Simulation summary

crystal, case, functional, remark, reaction energy per H2O taken up by the bare film (negative if exothermic) [eV]
polar o-phase (Pca21) ZrO2 (111) film with 5 layers of metal ions and vacuum on both sides, "polar axis along c, 3 H2O adsorbed on each surface per 46 Å² cell", one-shot HSE06 on r²SCAN+rVV10 orbitals and geometries, the same calculation in r2SCAN+rVV10 missed its lab check; includes the effect of the field from its faces' net charge, -1.096
"free-standing (011)-oriented film of polar orthorhombic HfO2 (Pmn21, 5 cation layers thick)", "indexed on a 3.4 × 5.1 × 3.8 Å cell, with 4 H2O taken up on each face per 43 Å² cell, faces named by its polarization as cut", PBEsol on r²SCAN+rVV10 geometries, "the same calculation in r2SCAN+rVV10 missed its lab check; the film left that phase as it relaxed, and what it became depends on the search; rough, as the bare film leaves this phase", -1.109
polar o-phase (Pca21) Hf0.5Zr0.5O2 (011) film with 8 layers of metal ions and vacuum on both sides, "1 H2O adsorbed for every 37 Å² of each face, alternately stacked Hf and Zr planes, polar direction parallel to c", one-shot HSE06 on r²SCAN+rVV10 orbitals and geometries, "the same calculation in r2SCAN+rVV10 missed its lab check; includes the effect of the field from its faces' net charge; it may have no barrier to the lower form; rough, as the bare film leaves this phase; only metastable", -0.895